DFT results

a Si dangling bond with three C back-bonds where P replaces the Si, near an Al2O3/4H-SiC(0001) interface (in the 4H-SiC, 0.9 Å away from interface 1 with Al2O3, Si face (0001)) was studied in HSE06 (remark: one site in one model; this method missed its lab check), where its transition level above valence band of 4H-SiC (+1/0) equals 0.65 eV.

Within HSE06, Ge on Si's site with added H near the interface of nitrided SiO2 on the polar faces of 4H-SiC (3.2 Å deep on the 4H-SiC side of interface 1, nitrided SiO2/Si-face 4H-SiC(0001)) (remark: one site in one model; a metastable level; this method missed its lab check) is found to have a transition level above valence band of 4H-SiC (+1/0) of 2.22 eV and a transition level above valence band of 4H-SiC (0/-1) of 1.85 eV.